First-principles data

At the r2SCAN meta-GGA level, Fe5Ni6Cu [Cmmm] (remark: without LO-TO splitting) shows a highest-frequency Γ mode without LO–TO splitting of 289 cm⁻¹.

At the PET-MAD-S 1.6 (machine-learned potential) level, Sc3AgIn2 [P4/mmm] (remark: without LO-TO splitting) shows a highest-frequency Γ mode without LO–TO splitting of 206 cm⁻¹.

At the EAM (force field) level, CoPt2Ni3 [P3m1] (remark: without LO-TO splitting) shows a highest-frequency Γ mode without LO–TO splitting of 296 cm⁻¹.

According to GGA-PBEsol, NbPd2Al3 [P4/mmm] (remark: without LO-TO splitting) has a highest-frequency Γ mode without LO–TO splitting of 335 cm⁻¹.

At the GGA-PBEsol level, TaIr3 [R-3m] (remark: without LO-TO splitting) shows a highest-frequency Γ mode without LO–TO splitting of 214 cm⁻¹.

At the PET-OMat-S (machine-learned potential) level, FeTi2Si2 [C2/m] (remark: without LO-TO splitting) shows a highest-frequency Γ mode without LO–TO splitting of 475 cm⁻¹.

According to GGA-PBEsol, ZrPd4Zn5 [P4/mmm] (remark: without LO-TO splitting) has a highest-frequency Γ mode without LO–TO splitting of 213 cm⁻¹.

At the GGA-PBEsol level, MnPt2Al [P4/mmm] (remark: not the ground state; without LO-TO splitting) shows a highest-frequency Γ mode without LO–TO splitting of 350 cm⁻¹.

According to GGA-PBEsol, Ti4CuBi2 [I4/mcm] (remark: without LO-TO splitting) has a highest-frequency Γ mode without LO–TO splitting of 322 cm⁻¹.

According to Stillinger-Weber (force field), ordered Cd0.2Zn0.8S0.4Te0.6 [Cm] (remark: without LO-TO splitting) has a highest-frequency Γ mode without LO–TO splitting of 426 cm⁻¹.

At the rVV10 level, Mg2VI6 [P-31m] (remark: without LO-TO splitting) shows a highest-frequency Γ mode without LO–TO splitting of 231 cm⁻¹.

According to PET-OMAD-S (machine-learned potential), WRh [P4/mmm] (remark: without LO-TO splitting) has a highest-frequency Γ mode without LO–TO splitting of 189 cm⁻¹.

At the PET-MAD-S 1.6 (machine-learned potential) level, AuSn5P4 [I4/mmm] (remark: without LO-TO splitting) shows a highest-frequency Γ mode without LO–TO splitting of 241 cm⁻¹.

According to SevenNet-l3i5 (machine-learned potential), SrPd2Ga [P6_3/mmc] (remark: without LO-TO splitting) has a highest-frequency Γ mode without LO–TO splitting of 178 cm⁻¹.

At the PET-MAD-S 1.6 (machine-learned potential) level, Cd2HgSSe2 [Cmc2_1] (remark: without LO-TO splitting) shows a highest-frequency Γ mode without LO–TO splitting of 265 cm⁻¹.

At the PET-OMat-S (machine-learned potential) level, Sr4SSe3 [P2/c] (remark: without LO-TO splitting) shows a highest-frequency Γ mode without LO–TO splitting of 195 cm⁻¹.